{"formula": "methylated silica glass (SiCOH) with three Si atoms per methyl group (simulation cell Si30C10O55H30)", "case": "reaction Si-CH3 + H2O → Si-OH + CH4 of one molecule with one Si-CH3 bond, at the bond with the lowest transition state found", "xc": "r2SCAN+rVV10", "remark": "barely checked against measurements; the glass is a bond-switching model; probably about 0.2 eV too low, to judge by coupled cluster on molecules", "barrier height from the molecule's lowest-energy configuration adjacent to the bond [eV]": 1.77}
{"formula": "surface of amorphous Al2O3, initially clean, on which O atoms at an areal density of 7.2 nm⁻² have each been replaced with 2 Cl", "case": "1.11 nm² cell", "xc": "rev-vdW-DF2//r2SCAN+rVV10", "remark": "a rebuilt layer, which a real surface needn't reach; one patch of a glass that a learned potential made", "change in vacuum level on surface modification, aligned to the potential in the slab interior [eV]": 1.72}
{"formula": "the reaction MoH* + H* → Mo* + H2* on Mo/N-terminated β-Mo2N(001)", "xc": "r2SCAN+rVV10//rev-vdW-DF2", "remark": "this method puts whole depositions too far uphill", "surface reaction energy ΔE, each adsorbate in its own cell [eV]": 0.60}
{"formula": "pristine TiN(100)", "case": "inhibitor layer of acetic acid (bound by AcOH → C2H3O2* + ½ H2), 1.78 nm² cell", "xc": "RPBE//r2SCAN+rVV10", "remark": "r2SCAN+rVV10 missed its lab check on layers' densities and losses", "number of molecules per unit area at saturation (until sites run out or further molecules gain over 1.5 eV less than the first) [molecules per nm²]": 5.6}
{"formula": "beta-silicon nitride", "case": "Ge incorporated on the Si sublattice, charge -2, Ge relaxed off the site, like an interstitial beside a vacancy", "xc": "r2SCAN", "distance r(Ge–N) to the nearest N (counting atoms neighbouring Ge or its initial position) [Å]": 1.95, "stretching constant k(Ge–N) for the nearest N among atoms neighboring Ge or its starting site [eV/Å²]": 9.5, "germanium–nitrogen separation (2nd–3rd closest N atoms neighbouring Ge or its initial position) [Å]": 2.01, "k_stretch(Ge–N) for the 2nd–3rd nearest N neighbouring Ge or its starting site [eV/Å²]": 6.6, "interatomic distance between Ge and the 4th nearest of the nitrogen atoms neighboring it or its starting position [Å]": 3.44, "stretching constant k(Ge–N) for the 4th nearest N among atoms neighboring Ge or its starting site [eV/Å²]": -0.6}
{"formula": "Ni3Si", "sg": "Pm-3m", "case": "interstitial H, most stable site, H next to 6 Ni, H taken from H2 gas", "xc": "r2SCAN", "remark": "not checked against measurements", "dissolution energy neglecting zero-point vibrations [eV]": -0.12, "solution energy E_sol including zero-point energy [eV]": -0.07}
{"formula": "PtCaSb", "sg": "Pnma, No. 62", "case": "r2SCAN structure, axes b < a < c", "xc": "LAK + Boltzmann transport with a constant mean free path", "remark": "the same calculation in r2SCAN missed its lab check; so anisotropic that a polycrystal's value can lie far from the mean", "apparent carrier density 1/(e·abs(⟨R_H⟩)) at 295 K [×10²² cm⁻³]": 2.75, "μ_Hall/ℓ (T = 295 K, MFP ℓ in nm) [cm²/(V s)]": 1.18}
{"formula": "missing O atom with S added, near the boundary of amorphous HfO2 on amorphous In3GaZn2O8", "case": "0.1 Å into the amorphous HfO2 from interface 1", "xc": "HSE06", "remark": "one site in one model", "total spin magnetization in charge state +1 [μ_B]": 1, "nearest-neighbour distance of the S atom (S–Zn), q = +1 [Å]": 2.295, "IAO charge on the sulfur atom (q = +1) [e]": -0.44, "highest Hirshfeld atomic spin density, on O, q = +1 [μ_B]": 0.42}
{"formula": "Ag (silver)", "sg": "Fm-3m, No. 225", "case": "free-standing (100) nanofilm (thickness 0.62 nm), 3 atomic layers, 300 K, current along [011]", "xc": "PBEsol on rescaled r2SCAN geometries", "remark": "not checked against measurements", "ballistic conductance per unit width G/W [G₀/nm]": 7.62, "ballistic electrical conductance divided by cross-section area [×10¹⁵ S/m²]": 0.971, "ratio of ballistic conductance per cross-sectional area to that of the bulk": 1.05, "conductivity ratio σ/σ_bulk assuming equal, constant relaxation times": 0.951}
{"formula": "anion dissociation (AlBrI2⁻ → AlI2⁻ + Br, gas phase)", "xc": "ωB97M-V//ωB97X-D3(BJ)", "remark": "not checked against measurements", "dissociation energy (T = 0 K) [eV]": 2.96}
{"formula": "splitting of a free RuOF2 molecule into neutral RuF2 and O fragments", "xc": "ωB97M-V//ωB97X-D3(BJ)", "remark": "not checked against measurements", "bond dissociation energy (BDE) at 0 K [eV]": 3.99}
{"formula": "the gas-phase reaction Si(OCH3)3(CH2CH2CH3) + HOSiH2OSiH2OH → Si(OCH3)2(CH2CH2CH3)(OSiH2OSiH2OH) + CH3OH", "case": "path: proton relay through the neighboring OH; second reactant: a molecular model of a pair of neighbouring silanols; surface modeled: silica", "xc": "transition-state theory with Eckart tunneling on ωB97M-V//ωB97X-D3(BJ)", "remark": "not checked against measurements; the direct proton transfer may be lower", "log10(k_∞/cm³ molecule⁻¹ s⁻¹) at 100 °C": -29.3, "log10(k_∞/cm³ molecule⁻¹ s⁻¹) at 200 °C": -27.2, "log10(k_∞/cm³ molecule⁻¹ s⁻¹) at 300 °C": -25.7, "log10(k_∞/cm³ molecule⁻¹ s⁻¹) at 400 °C": -24.6}
{"formula": "second activated complex formed as HF splits the silicon–germanium bond of SiH(OH)2-GeH3 (a cluster mimicking SiGe) in aqueous solution", "case": "3 further explicit waters, etchant at 1 mol/L, associative path; at this point: Si-Ge breaks", "xc": "B3LYP-D4/C-PCM", "Si-Ge bond distance (bond to the leaving group) [Å]": 3.220, "imaginary frequency magnitude [cm^-1]": 52}
{"formula": "a free-standing (110) film of 6 cation layers cut from rutile (P42/mnm) TiO2", "case": "2×1 cell, bare", "xc": "r2SCAN+rVV10", "remark": "not checked against measurements", "mean bond length of surface oxygen with 2 cation neighbours [Å]": 1.82, "average net atomic charge (Bader) of surface oxygen with 2 cation neighbors [e]": -1.03, "mean bond length of surface oxygen with 3 cation neighbours [Å]": 1.97, "average net atomic charge (Bader) of surface oxygen with 3 cation neighbors [e]": -1.21}
{"formula": "amorphous HfO2 with 6.7 F per nm²", "case": "reaction HfI3* + F* → Hf vacancy + HfFI3(g) at a top Hf atom (originally bonded to 5 F and 1 O), 1.19 nm² cell", "xc": "ωB97M-V//r2SCAN+rVV10", "remark": "not checked against measurements; a state may be metastable; one patch of a glass that a learned potential made; the surface is metastable, as it has a lower form", "desorption energy of the etching product [eV]": 4.38}
{"formula": "InGaZnO4 (amorphous, low density, 5.53 g/cm³)", "case": "nearest metal to an H on metal at an O vacancy holding two H (charge 0)", "xc": "HSE06 ΔSCF on r2SCAN geometries", "remark": "not checked against measurements; a learned potential made the glass; some sites include a lasting rearrangement of the glass", "average Ga 2p binding energy shift for 6 sites occupied by Ga, with respect to the Ga average in the defect-free film [eV]": -0.05, "minimum Ga 2p core-level binding-energy shift over 6 Ga sites (relative to the Ga mean in the defect-free film) [eV]": -0.40, "Ga 2p core-level binding energy shift relative to the Ga average in the defect-free film (maximum over 6 sites where the atom is Ga) [eV]": 0.48, "1σ spread of the Ga 2p core-level binding-energy shift over 6 sites where that atom is Ga [eV]": 0.29, "average Zn 2p binding energy shift for 4 sites occupied by Zn, with respect to the Zn average in the defect-free film [eV]": 0.13, "minimum Zn 2p core-level binding-energy shift over 4 Zn sites (relative to the Zn mean in the defect-free film) [eV]": -0.12}
{"formula": "initially bare InP(110), after adsorbing 0.7 HCl per nm²", "case": "1.47 nm² cell", "xc": "rev-vdW-DF2//r2SCAN+rVV10", "remark": "r2SCAN+rVV10 missed its lab check on level shifts", "change in vacuum level on surface modification, aligned to the potential in the slab interior [eV]": 0.29}
{"formula": "vacant O site in amorphous In–Zn oxide (In:Zn = 1:2)", "case": "156-atom sample no. 5", "xc": "DD-PBE0", "remark": "a learned potential made the glass; not checked against measurements; the highest saddle's energy is only estimated", "long-range migration barrier from the lowest-energy site, charge state +2 [eV]": 1.12}
{"formula": "amorphous SiO2 surface with an OH density of 4.1 nm⁻²", "case": "reaction O-H* + RuO4 → O-RuO3(OH)* at a full inhibitor layer of CF3COOH (bound by CF3COOH + OH* → C2O2F3* + H2O; 3.4 per nm²), less one molecule per cell,, 1.45 nm² cell, gas at 10 Pa", "xc": "transition-state theory on ωB97M-V//r2SCAN+rVV10", "remark": "not checked against measurements; one patch of a glass that a learned potential made; the slab has a lower form; with estimated vibrations", "E_a(from adsorbed state, 250 °C) in the Arrhenius rate law [eV]": 1.32, "log10[k(250 °C)/s⁻¹] for the adsorbed precursor state reacting": -1.6, "log10(r_fwd / s⁻¹) per site at 250 °C, reverse reaction neglected": -9.1}
{"formula": "CoCp(CO)2 adsorbed on bare NiSi(010), in the setting Pnma, whose b is the shortest axis", "case": "coverage 0.89 per nm², intact", "xc": "r2SCAN+rVV10", "remark": "partly dissociated, with a bond stretched by over 18%; the thin slab distorts; the surface is metastable, as it has a lower form; a bond of the surface opens", "total Bader charge summed over the adsorbate atoms, net of nuclear charge [e]": -1.46, "adsorbate-induced work function change [eV]": -0.27}
{"formula": "solid Zn(tmeda)(C3F5O2)(Et) (C3F5O2 has SMILES O=C([O-])C(F)(F)C(F)(F)F)", "case": "molecular crystal, space group P21/c, 4 formula units per primitive cell", "xc": "PBE0-D4//rev-vdW-DF2", "remark": "the same calculation in rev-vdW-DF2 missed its lab check on differences between like compounds", "vibrationless sublimation energy Δ_subE at 0 K [kJ mol⁻¹]": 107.5, "enthalpy of sublimation at 298 K, estimated as the static sublimation energy minus 2RT [kJ mol⁻¹]": 102.6, "static sublimation energy (D4 dispersion term only) [kJ mol⁻¹]": 91.7}
{"formula": "Br⁻ formation from gaseous HfCl2Br by electron-induced ion-pair dissociation, leaving HfCl2⁺", "xc": "B2GP-PLYP-D3(BJ)//ωB97X-D3(BJ)", "remark": "not checked against measurements", "E_th (thermochemical, 0 K) [eV]": 8.79}
{"formula": "SiC (silicon carbide)", "sg": "F-43m, No. 216", "case": "Si-site In at the (111) ESF, charge -1", "xc": "HSE06 on r2SCAN geometries", "remark": "not checked against measurements", "dopant segregation energy at the site closest to the fault plane, taken from the side of the polar fault with the lower dopant energy, negative values meaning segregation is favored [eV]": 0.070, "minimum segregation energy over sites near the planar fault, for the side of the polar fault on which the defect has the lower energy, negative if bound to the fault [eV]": -0.035}
{"formula": "β-gallium oxide", "sg": "C2/m, No. 12", "case": "C incorporated on the O sublattice, on the O site with 3 Ga neighbours at a mean 1.87 Å, net spin 1 μB at charge +1 and 0 μB at charge 0", "xc": "HSE06", "remark": "one charge is never the lowest (negative U); such values missed their lab check", "emission bandwidth at 0 K for electron capture by a center of charge +1 [eV]": 0.63}